Calculations on As2 Si2 Ta1 Zr1 [P4mm, no. 99] with DFT-r2SCAN yield an optical absorption per unit volume of a small spherical particle in water between 400 and 700 nm of 7.4 μm²/μm³ and an optical absorption per unit volume of a small spherical particle in water between 700 and 1350 nm of 5.5 μm²/μm³. With DFT-r2SCAN, we obtain for Au4 Cu1 Pd3 [C2/m, no. 12] an unscreened intraband plasma energy of 6.22 eV, a minimum principal-axis bare plasma energy ħω_p,min of 5.87 eV, a ħω of the lowest plasmon of 22.48 eV, a Q_LSP (−ε′/ε″) at 633 nm of 0.43, a fraction of incident sunlight absorbed by an opaque specimen of 35 % and a light transmittance τv of a 10 nm layer of 29 %.